Calculated properties

Crystal; Case; Functional; Remark; Result
C_Si near the 4H-SiC(1-100)/SiO2 interface; 4H-SiC side of interface 2, 1.3 Å deep, C_3O_1 site; HSE06; one site in one model; "total spin moment in charge state -1 1 μ_B; shortest bond distance from the C atom, to a neighbouring O, charge state -1 1.388 Å; IAO partial charge on C (charge state -1) 0.17 e; highest Hirshfeld atomic spin density, on C, q = -1 0.46 μ_B"
oxygen-vacancy–fluorine complex near the interface of an amorphous HfO2 film on amorphous SiO2; a-SiO2 side of interface 1, d = 1.5 Å; HSE06; one site in one model; "total spin moment in charge state 0 1 μ_B; shortest bond distance from the F atom, to a neighbouring Si, charge state 0 1.620 Å; IAO partial charge on F (charge state 0) -0.49 e; highest Hirshfeld atomic spin density, on Hf, q = 0 0.42 μ_B"
a Ga dangling bond (backed by three N) with added NH2 near the interface of Al2SiO5 on GaN(0001); 0.8 Å into the GaN from interface 1, the Ga face, (0001), of GaN against Al2SiO5; HSE06; "one site in one model; the passivant also bonds to other atoms; its depth differs with its charge"; total spin moment in charge state 0 0.00 μ_B
nitrogen substituting for oxygen near the interface of amorphous SiO2 on amorphous InGaZnO4; site in the amorphous SiO2 film, 5.5 Å off interface 1, CN = 2 (Si); HSE06; one site in one model; "total spin moment in charge state +5 0.00 μ_B; shortest bond distance from the N atom, to a neighbouring O, charge state +5 1.063 Å; IAO partial charge on N (charge state +5) 0.56 e"
As on Ga's site near the interface of Al2O3 on cation-terminated In0.5Ga0.5As(001); 3.1 Å into the In0.5Ga0.5As from interface 1, the upper cation-terminated (001) face of In0.5Ga0.5As against Al2O3, at a site bonded to 4 As; HSE06; one site in one model; "total spin moment in charge state +2 0.00 μ_B; closest-neighbor bond length of the As atom, to another As, charge state +2 2.417 Å; IAO partial charge on As (charge state +2) 0.35 e"
one O2 molecule on free-standing graphene with a six-atom hole (one ring) whose 6 rim atoms each carry one H; in its physisorption well; rev-vdW-DF2 on r2SCAN+rVV10 geometries; -; net magnetic moment 1.99 μ_B
S substituting for O near the interface of amorphous HfO2 on single-layer MoS2; site in the amorphous HfO2 film, 0.9 Å off interface 2, CN = 3 (Hf); HSE06+D3(BJ); one site in one model; "total spin moment in charge state +6 0.00 μ_B; shortest bond distance from the S atom, to a neighbouring O, charge state +6 1.521 Å; IAO partial charge on S (charge state +6) 1.66 e"